## a regular O atom near the interface of amorphous HfO2 on amorphous In2O3, 4.2 Å into the amorphous In2O3 from interface 2, total charge +1, reaction: O-H → H on another O, sought towards the channel's middle
r2SCAN + transition-state theory with a kT/h prefactor results
remark: one path at one site in one model; an end point may not be fully relaxed; may include a change elsewhere in the stack; the reactants have a lower arrangement; not checked against measurements
log10(k<sub>forward</sub> [s⁻¹]), ZPE included, at 125 °C: 8.3
log10(k<sub>forward</sub> [s⁻¹]), ZPE included, at 400 °C: 10.4

## aqueous Si-Ge scission with F⁻ as the etching species (SiH<sub>2</sub>(OH)-Ge(SiH<sub>3</sub>)<sub>3</sub> cluster for SiGe), 1 M etchant, 3 more waters treated explicitly, associative channel
PBE0-D3(BJ)/SMD//B3LYP-D4 results
remark: this method missed its lab check
Gibbs energy change ΔG for forming the prereaction complex from the separated reactants at 25 °C: 14.3 kJ mol⁻¹
ΔG‡(TS1) vs. separated reactants (Si–F formation, 25 °C): 41.7 kJ mol⁻¹
Gibbs free energy of the first intermediate (adduct) relative to the separated reactants at 25 °C: 21.8 kJ mol⁻¹
ΔG‡(TS2) with respect to the separated reactants for Si–Ge bond scission at 25 °C: 48.5 kJ mol⁻¹
G(INT2) − G(separated reactants) at 25 °C (bond broken, new group on the center): -2.0 kJ mol⁻¹
G<sub>rel</sub> of the 3rd TS (H transfer, T = 25 °C, zero at separated reactants): 17.9 kJ mol⁻¹

## amorphous indium-gallium oxide (1:1 In:Ga), O atom (bonded to 1 In and 2 Ga; 2.86 Å from the defect) at an O vacancy holding two H (charge 0; as two H on metals; the missing O was bonded to 1 In and 2 Ga; nearest metals Ga at 1.8 Å, In at 2.1 Å, Ga at 2.9 Å, Ga at 3.0 Å and Ga at 3.3 Å)
HSE06 on r2SCAN geometries results
remark: such values missed their lab check; a learned potential made the glass; includes a lasting rearrangement of the glass
C_Q (e²qQ/h) of ¹⁷O: 5.74 MHz

## H-terminated Si(110) except at the reaction site, reaction GeH4(g) → GeH3* + H* (dissociative adsorption) at two bonded surface atoms (bare Si and bare Si), A = 1.25 nm² per surface cell
RPBE//r2SCAN+rVV10 results
remark: r2SCAN+rVV10 missed its lab check on barriers
activation energy with respect to the adsorbed reactant: 0.41 eV
ΔE‡ measured from the infinitely separated reactants: 0.52 eV
activation energy for the back reaction: 2.30 eV
overall energy barrier (largest rise from any state to a later one): 0.52 eV

## ZnO with 4.17% cation-site Be doping in the layered-hexagonal (h-BN-type) phase, layers held planar, stress-free, Zn<sub>46</sub>Be<sub>2</sub>O<sub>48</sub> SQS supercell, one configuration
r2SCAN+rVV10 results
remark: not checked against measurements
a-axis lattice parameter: 3.376 Å
unit-cell dimension along the c axis: 4.478 Å

## (CH3)3CNH2 adsorbed on Mo(110) precovered with 3.6 PF3 per nm², 1.12 nm² cell
optB88-vdW//rev-vdW-DF2 results
remark: the same calculation in rev-vdW-DF2 missed its lab check on clean surfaces
adsorption energy E<sub>ads</sub> (negative = bound): -1.88 eV
ΔE<sub>ads</sub> relative to the clean surface (positive = weaker adsorption): -0.48 eV

## β-phase Si<sub>3</sub>N<sub>4</sub>(0001) with mixed surface termination, 6.0 NH<sub>2</sub> plus 6.0 NH per nm², etch step (*N)Si(OH)3 + HF(g) → *NH + SiF(OH)3(g) (HF breaking the last Si-N back bond; once the site has reacted with 2 H2O), surface area of 1.50 nm² per cell
ωB97M-V//r2SCAN+rVV10 results
remark: not checked against measurements
adsorption energy before reaction (negative if bound): -0.77 eV
ΔE (separated reactants → separated products): -0.51 eV
ΔE from separated reactants to adsorbed products, prior to desorption: -1.67 eV
reaction energy of the product desorption step: 1.16 eV

## 4-atom Au cluster on Ru(0001), with a full layer of H in fcc hollows, unreacted on the surface
r2SCAN+rVV10 results
remark: this method missed its lab check
energy of the heaped or upright form less the flat-lying form: -0.44 eV

## Co(CO)⁻ + I dissociation channel of electron attachment to an isolated CoI(CO) molecule
r2SCAN-D4//ωB97X-D3(BJ) results
remark: not checked against measurements
thermodynamic threshold (T = 0 K): 2.47 eV

## the gas-phase ion-pair formation e⁻ + BMe2(CH2tBu) → BMe(CH2tBu)⁺ + CH3⁻ + e⁻
B2GP-PLYP-D3(BJ)//ωB97X-D3(BJ) results
remark: not checked against measurements
thermodynamic threshold (T = 0 K): 9.97 eV

## an extra Cu atom in amorphous SiO2 of low density, charge 0, mean over cells
DD-PBE0 on r2SCAN geometries results
remark: not checked against measurements; the glass is a bond-switching model
migration energy barrier to a distance of 10 Å, referenced to the lowest site: 0.28 eV

## gaseous ScH(vinyl)2, name: hydridodivinylscandium
ωB97X-D3(BJ) results
net atomic charge of scandium in the Hirshfeld scheme: 0.60 e
Hirshfeld charge of the lone H atom attached to the central Sc atom: -0.24 e
Hirshfeld charge on each vinyl ligand: -0.18 e

## SiO<sub>2</sub> in a low-density amorphous state, one Cl2 molecule, at the migration bottleneck of one glass model, inside a ring with 9 Si and 9 O members, centred 2.3 Å from the nearest atom before gas insertion, tightest contact 2.68 Å from guest Cl to host O
transition-state theory on r2SCAN+rVV10 results
remark: not checked against measurements; the glass is a bond-switching model; uncertain by an order of magnitude or more; a real film may be far more permeable
base-10 logarithm of the gas permeability of that cell in mol/(m·s·Pa) at 200 °C in the dilute limit: -24.9
base-10 logarithm of the gas permeability of that cell in mol/(m·s·Pa) at 400 °C in the dilute limit: -22.2
base-10 logarithm of the gas permeability of that cell in mol/(m·s·Pa) at 900 °C in the dilute limit: -19.2

## N on O's site in amorphous In-Ga-Zn oxide (In:Ga:Zn = 2:1:1), at an O site originally bonded to In at 2.02 Å, In at 2.06 Å, In at 2.12 Å
r2SCAN results
remark: a learned potential made the glass; not checked against measurements, and a related check on crystals missed; a single hole may be bound too weakly; one site in one model
effective electron correlation energy (U): -0.18 eV

## *SiBr<sub>3</sub>CH<sub>3</sub> → *SiBr<sub>2</sub>CH<sub>3</sub> + *Br on TaSi<sub>2</sub>(10-12) (Si-terminated)
harmonic transition-state theory on RPBE//rev-vdW-DF2 results
log10 of the backward rate constant in site⁻¹ s⁻¹ at 300 °C and unit coverages: 1.8
log10 of the reactive sticking coefficient at 300 °C: -13.0

## hydroxylated (-111) surface of monoclinic HfO<sub>2</sub> with 2.3 terminal and 2.3 bridging OH groups per nm², O atom (in H2HfO2; bonded to H and Hf, and to Hf of the surface) of the adsorbed product of the step O-H* + O-Hf(OH)3* → (O)2Hf(OH)2* + H2O (earlier: HfCl4 binds at O-H and loses Cl as HCl, then H2O replaces the grafted group's Cl with OH, releasing HCl (three times)), surface coverage 0.76 nm⁻²
r2SCAN ΔSCF on r2SCAN+rVV10 geometries results
remark: not checked against measurements; the product may have lower forms
O 1s core-level shift with respect to O bound to 2 H atoms in gaseous H<sub>2</sub>O: -2.55 eV
O 1s binding-energy shift excluding final-state relaxation, relative to O coordinated to 2 H in gaseous H<sub>2</sub>O: 0.70 eV
core-hole screening part of the O 1s CLS relative to O coordinated to 2 H in an isolated H<sub>2</sub>O molecule: -3.25 eV

## AlN(0001), with NH2 on three in four of the top Al atoms and NH3 on the rest, carrying the product of N-H* + Ru(EtCp)2 → N-Ru(EtCp)* + EtCpH, H2 adsorbed, A = 1.00 nm² per cell
transition-state theory on rev-vdW-DF2//r2SCAN+rVV10 results
remark: not checked against measurements; the polar slab has an unscreened field; the precursor's own reaction is doubtful; the reference surface relaxed to a lower form
decadic logarithm of the molecular desorption rate constant in s⁻¹ at 150 °C: 12.5
decadic logarithm of the molecular desorption rate constant in s⁻¹ at 250 °C: 12.5
decadic logarithm of the molecular desorption rate constant in s⁻¹ at 350 °C: 12.5
decadic logarithm of the molecular desorption rate constant in s⁻¹ at 450 °C: 12.4

## substrate-free film of 16 cation planes cut parallel to (210) from a halite-type MgO crystal (Fm-3m), 2×1 supercell, 2 H<sub>2</sub>O adsorbed on each surface per 39 Å² cell
r2SCAN+rVV10 results
remark: the same calculation in HSE06 missed its lab check; sensitive to the arrangement of H; the k-mesh can miss a band edge
IP (bulk VBM, average of both sides): 5.08 eV

## an extra Al atom in amorphous AlN, mean over cells' lowest sites
r2SCAN results
remark: not checked against measurements; a learned potential made the glass; charge or spin leaves the guest in some cells; an electronic state is unsure
donor level (+/0) above E<sub>v</sub>: 2.28 eV

## the gas-phase dissociation C4H2 → CHCCC + H, parent molecule: butadiyne
PBE0-D3(BJ)//ωB97X-D3(BJ) results
remark: not checked against measurements
bond strength (BDE, 0 K): 5.47 eV

## Al (space group Fm-3m, no. 225), (111)[1-10] shear loading, all other σ<sub>ij</sub> = 0
RPBE results
remark: past the first instability in r2SCAN
true shear stress at a shear strain of 17.5%: 3.38 GPa
true shear stress at a shear strain of 19.6%: 3.45 GPa
true shear stress at a shear strain of 21%: 3.41 GPa
true shear stress at a shear strain of 22.8%: 3.29 GPa
true shear stress at a shear strain of 24.5%: 3.02 GPa

## gas-phase dissociation WF5(OEt) → WF5 + OEt
r2SCAN-D4//ωB97X-D3(BJ) results
remark: not checked against measurements; a structure keeps a stray imaginary mode
bond strength (BDE, 0 K): 4.08 eV

## gas-phase dissociative ionization e⁻ + Pd(PMe3) → Pd⁺ + PMe3 + 2 e⁻
PBE0-D3(BJ)//ωB97X-D3(BJ) results
remark: not checked against measurements
thermodynamic threshold (T = 0 K): 10.39 eV

## NiSi<sub>2</sub>, {100}-microfaceted close-packed step (A step) on the (111) surface, CaF2 structure, single-trilayer step on unreconstructed (112) vicinal, complete Si/Ni/Si terraces of width 8.8 Å, next-to-lowest-energy PBEsol edge termination at the center of the chemical potential window, 5-coordinate Si as its least coordinated site, 1 additional Si per edge repeat compared with bulk plus terraces
PBEsol results
remark: the same calculation in r2SCAN+rVV10 missed its lab check
step formation energy per period at chemical potentials midway between the elemental limits: 933 meV
ledge energy per unit length at the centre of the chemical potential window set by the pure elements: 244.8 meV/Å
step formation energy per period in the Ni-rich limit (μ_Ni of pure Ni): 1272 meV
step formation energy per period in the Si-rich limit (μ_Si of pure Si): 595 meV